Simulation summary

HISS run on Ca4NiO6 [R-3c, rhombohedral] finished: calculated electronic gap between occupied and empty levels = 3.578 eV
LDA run on Cd5ZnS3Se3 [P3m1, trigonal], V(Cd)⁰ defect (site 1 of 5), 36-atom supercell finished: calculated electronic gap between occupied and empty levels = 0.000 eV
PBEsol run on Ga4PAs2Sb [P-42m, tetragonal], As(Sb)⁰ defect, 32-atom supercell finished: calculated electronic gap between occupied and empty levels = 0.196 eV
evGW@r2SCAN run on thortveitite-type In2Ge2O7, Cr(Ge) defect, 1 out of 8 finished: calculated electronic gap between occupied and empty levels = 2.710 eV
CAM-B3LYP run on Rb2PoBr6 [I4/m, tetragonal], V(Po)⁰ defect, 36-atom supercell finished: calculated electronic gap between occupied and empty levels = 2.394 eV, net spin magnetisation per cell = 4 μB, largest on-site spin moment = 0.609 μB
r2SCAN+rVV10 run on W2SSeTe2 [P3m1], neutral W vacancy (next to 3 S and 3 Se), 24-atom cell (remark: doubtful: the moment doesn't fit the electron count, so bands are partly filled on this k-mesh) finished: calculated electronic gap between occupied and empty levels = 0.000 eV
HSE06 run on GeBiSbTe4 [P2], neutral Bi-on-Te antisite (next to 1 Bi, 1 Ge and 2 Sb), 28-atom cell finished: calculated electronic gap between occupied and empty levels = 0.000 eV
DD-RSH-CAM run on HfTi3O8 [Cm, monoclinic], V(O)⁰ defect (site 1 of 8), 36-atom supercell finished: calculated electronic gap between occupied and empty levels = 1.977 eV
HSE06 run on TaP [I41md, tetragonal], Nb(Ta) defect, doped with 5.56% niobium finished: calculated electronic gap between occupied and empty levels = 0.000 eV
r2SCAN+SOC run on antiperovskite Sr3SnO, Lu(Sr) defect, doped with 16.7% lutetium finished: calculated electronic gap between occupied and empty levels = 0.000 eV
r2SCAN+rVV10 run on In2Ga2Al3N7 [R3m, rhombohedral], V(Al)⁰ defect (site 1 of 3), 42-atom supercell finished: calculated electronic gap between occupied and empty levels = 0.160 eV
LDA run on Sn5Ge8C [Cm, monoclinic], Ge(Sn)⁰ defect (site 1 of 5), 42-atom supercell finished: calculated electronic gap between occupied and empty levels = 0.000 eV
SOGGA11 run on α-As2Te3 [C2/m], W substituting for As (6-fold site), 1 in 12 (remark: doubtful: the moment doesn't fit the electron count, so bands are partly filled on this k-mesh) finished: calculated electronic gap between occupied and empty levels = 0.000 eV
PBEsol run on PbSnSeTe [P2/m, monoclinic], V(Sn)⁰ defect, 32-atom supercell finished: calculated electronic gap between occupied and empty levels = 0.000 eV
PBEsol run on 24R-SiC, Se(C) defect (site 7 of 8), doped with 3.12% selenium finished: calculated electronic gap between occupied and empty levels = 0.018 eV
MS0 run on Ba4Zr3O10 [I4/mmm, tetragonal], P(O) defect (site 3 of 4), 1 out of 20 finished: calculated electronic gap between occupied and empty levels = 0.000 eV